Calculated properties

MnP-type nickel monogermanide, (001)-plane biaxial strain: -2% | MACE-MPA-0 (machine-learned potential) | lowest optical phonon at the zone centre (negative if imaginary) 94.08 cm⁻¹
monoclinic Sr$_{2}$ThLi$_{2}$Se$_{5}$ (space group C2/m) | PBEsol | formation energy -1.72 eV/atom